Calculated properties

NH₂ on non-crystalline SiO₂ with 4.1 F per nm² (associative (non-dissociative) adsorption at 0.69 nm⁻²) was studied in rev-vdW-DF2//r2SCAN+rVV10 (remark: not checked against measurements; one small patch, and a learned potential made the glass; the surface is metastable, as it has a lower form), where its adsorption energy (negative if bound) equals -0.44 eV. SiH₄ on NH₂/H-terminated AlN(101̄0), one NH₂ per top Al and one H per top N (associative (non-dissociative) adsorption at 1.08 nm⁻²) was studied in ωB97M-V//r2SCAN+rVV10 (remark: not checked against measurements), where its adsorption energy (negative if bound) equals -0.29 eV. Within RPBE//rev-vdW-DF2, cyclo-CH(CH₂CH₃)CH₂CH₂CH₂CH₂ adsorbed on Mo(110) (remark: the same calculation in rev-vdW-DF2 missed its lab check) is found to have an adsorption energy (negative if bound) of 0.42 eV and a formation energy (against CH4(g) and H2(g)) of 6.09 eV. BuSH adsorbed on bare CoSi2(111), ending in a Si-Co-Si trilayer (coverage 0.91 per nm², intact) was studied in r2SCAN+rVV10 (remark: not checked against measurements), where its adsorption energy (negative if bound) equals -1.29 eV.